DFT results

Calculations on ruthenium dioxide (110) (rutile type) with a scandium(0001) overlayer with r2SCAN+rVV10 (remark: this method failed its lab check) yield a work of separation of 6.50 J m-2, a W_adh (upper limit 2 × metal surface energy) of 3.00 J m-2 and a θc of 0 degrees. With r2SCAN+rVV10, we obtain for VSi-terminated trivanadium silicide (001) (A15 type) with a zinc(0001) overlayer a work of separation of 2.77 J m-2, a W_adh (upper limit 2 × metal surface energy) of 1.15 J m-2, a θc of 0 degrees and a metal–substrate distance of 2.04 Å.